Computed values

formula, space group, method, E_form [eV per atom]
Ba2 O6 Sn1 Ti1, Fm-3m, TPSS, -2.76